Simulation summary

Crystal, Symmetry, System, Method, Remark, Isotropic part of the ¹¹⁵In hyperfine interaction [MHz], Axial hyperfine parameter b for indium-115 (with A∥ = a + 2b) [MHz]
c-indium oxide, -, "silicon-on-indium substitution adjacent to the oxygen self-interstitial, charge 0, spin 1/2, on the In site with 6 O at a mean 2.19 Å, about C1 symmetry, nucleus: In with 6 O at 2.09 to 2.29 Å, 2.25 Å from the atom with the most spin", HSE06, this charge is never the stable one; the isotropic part lacks core polarization, -73.0, -2.40
IGZO, #10, "gallium on the zinc site adjacent to the oxygen self-interstitial, Ga and Zn ordered in rows, charge 0, spin 1/2, about C1 symmetry, nucleus: In with 6 O at 2.15 to 2.23 Å, 3.49 Å from the atom with the most spin", PBEsol on HSE06 geometries, this charge is never the stable one; the isotropic part lacks core polarization, 2.24, 0.31